DFT results

Formula  Space group  Method  Remark  Energy of formation [eV/atom]  expt.
Cu3AsTe2Se2  C2  MS1  -  -0.07  -
ordered YSb0.2As0.8  No. 71  SCAN  doubtful: it includes the strain energy of another functional's geometry  -1.66  -
Hg4 Se4 Te1 Zn1  No. 44  r2SCAN+rVV10  -  -0.30  -
Ca6 Cd3 In2 Mg1  No. 107  HSE  -  -0.35  -
Se4 Sr1 Y2  No. 227  GGA-PBEsol  -  -1.88  -
La1 P2 Ru2  No. 139  GGA-PBEsol  -  -1.09  -
As2 Cu3 K1 Rb2  No. 166  PET-MAD-S 1.6 (machine-learned potential)  -  -0.36  -
Bi1 Lu1 O4  No. 15  GGA-PBEsol  -  -2.05  -
zirconium diantimonide  No. 129  r²SCAN  -  -0.57  -
MgLu2N  P63/mmc  GGA-PBEsol  -  -0.90  -
Ga1 In2 La3  No. 164  r2SCAN+SOC  -  -0.63  -
C2 Nb1 V2  No. 166  LDA  -  -0.55  -
Ca2 S2 Se2 Si1  No. 9  GGA-PBEsol  -  -1.46  -
Ge1 Ti1 V1  No. 129  PET-MAD-S 1.6 (machine-learned potential)  -  -0.65  -
Ge3 S5 Se5 Sn2  No. 156  HSE06+D3(BJ)  -  -0.35  -
Au1 Ba4 Mg2 Pd1 Sn4  No. 44  HSE  -  -0.63  -
Al1 C1 Hf1 Sc2  No. 123  r2SCAN+SOC  -  -0.70  -
ScAlRh2  Fm-3m  HSE  -  -1.36  -
As1 Be1 Li1  No. 194  GGA-PBEsol  -  -0.02  -
Hg3 S2 Te1  No. 156  r²SCAN  -  -0.18  -
Ag3 Hg4  No. 139  vdW-DF3-opt2  doubtful: it includes the strain energy of another functional's geometry  0.06  Ag3 Hg4 (phase not stated): formation enthalpy = -0.0043 eV/atom
Bi1 Mg4 N6 Sb1  No. 8  PET-MAD-S 1.6 (machine-learned potential)  -  -0.38  -
Al1 B4 W1  No. 191  MS-PBEl  -  -0.06  -
C1 Si3 Ta8  No. 89  r2SCAN+rVV10  -  -0.45  -
Ag2 Al1 In1 S3 Se1  No. 1  SCAN  doubtful: it includes the strain energy of another functional's geometry  -0.70  -
Al3 Rh5  No. 65  GGA-PBEsol  -  -0.74  -
Sn1 Zr1  No. 123  BEEF-vdW  -  -0.37  -
Mg4 S5 Se3 Zn4  No. 1  PET-OMat-S+D3(BJ) (machine-learned potential)  -  -1.09  -
Ga1 O6 S1 Sb1  No. 149  GGA-PBEsol  -  -1.23  -
Ga1 In1 La2 O6  No. 148  r²SCAN  -  -2.85  -
Hg1 K2 S4 Si1  No. 121  HSE  -  -0.85  -
Ag1 Sc1 Zr2  No. 99  MS0  -  -0.14  -